{"formula": "WMoSSe3", "sg": "P3m1", "case": "+2% biaxial strain in the (0001) plane", "xc": "CHGNet 0.3.0+D3(BJ) (machine-learned potential)", "energy relative to the unstrained structure [meV atom⁻¹]": 10.30, "average in-plane normal stress (+ tensile, − compressive) [GPa]": 4.244}
{"formula": "rhombohedral ordered Cd₀.₂Zn₀.₈S₀.₈Se₀.₂", "sg": "R3m", "case": "+0.75% biaxial strain parallel to (0001)", "xc": "Stillinger-Weber (force field)", "energy relative to the unstrained structure [meV atom⁻¹]": 1.053, "average in-plane normal stress (+ tensile, − compressive) [GPa]": 1.055}